Computed values

* La2FeAgN (P4/mmm, no. 123): DFT-r2SCAN elastic constant (C11) 147 GPa, elastic constant (C12) 47.9 GPa, elastic constant (C13) 45.7 GPa, elastic constant (C33) 219 GPa, elastic constant (C44) 33.8 GPa, elastic constant (C66) 20.2 GPa
* Y2Rh2Ga (Immm): DFT-r2SCAN elastic constant (C44) 14.6 GPa, elastic constant (C55) 28.2 GPa, elastic constant (C66) 51.3 GPa